DFT results

Within HSE06+D3, ordered Sr<sub>0.5</sub>Ca<sub>0.5</sub>I<sub>2</sub> in P2/m (+2% isotropic strain within the (100) plane) is found to have a calculated band gap E<sub>g</sub> of 4.68 eV. Within HSE06+D3(BJ), AgBrCl in P2<sub>1</sub>/m is found to have a lowest optical-branch frequency at the BZ center (negative for an imaginary mode) of 28.61 cm⁻¹.